In₂Zr₂Se₃S₃ (No. 6) was studied in r2SCAN meta-GGA, where its near-Fermi-level density of states (DOS, window half-width ≈ 0.2 eV) equals 0.506 states/eV per atom.
Within r2SCAN meta-GGA, Cr₄Ru (No. 87) (-3% biaxial strain in the (100) plane) is found to have a near-Fermi-level density of states (DOS, window half-width ≈ 0.2 eV) of 1.038 states/eV per atom, a strain energy E_s of 32.21 meV atom⁻¹ and an average of the two in-plane principal stresses (tension taken as positive) of -15.28 GPa.
Within rSCAN, TiMn₄Al (No. 216) is found to have a near-Fermi-level density of states (DOS, window half-width ≈ 0.2 eV) of 1.222 states/eV per atom.
WIrCo2 (Cmcm) was studied in r2SCAN meta-GGA, where its near-Fermi-level density of states (DOS, window half-width ≈ 0.2 eV) equals 0.486 states/eV per atom, its spin polarization near the Fermi level equals 11.62 % and its largest local magnetic moment (spin contribution) equals 0.943 μB.
Within MS2, Nb2SnTe6 (C2/m) is found to have a near-Fermi-level density of states (DOS, window half-width ≈ 0.2 eV) of 0.503 states/eV per atom.
Within DFT-LDA, LiAu₂Al (No. 225) (on the lattice of ZrAu2Al) is found to have a near-Fermi-level density of states (DOS, window half-width ≈ 0.2 eV) of 0.288 states/eV per atom and an average Fermi velocity of 11.72 10⁵ m/s.
CoNi₂Li (No. 123) was studied in MS1, where its near-Fermi-level density of states (DOS, window half-width ≈ 0.2 eV) equals 0.752 states/eV per atom, its average Fermi velocity equals 3.302 10⁵ m/s, its spin polarization near the Fermi level equals -64.37 % and its largest local magnetic moment (spin contribution) equals 1.932 μB.
Within HSE06 hybrid DFT, Sn₄SiGe₃ (No. 160) is found to have a near-Fermi-level density of states (DOS, window half-width ≈ 0.2 eV) of 0.051 states/eV per atom.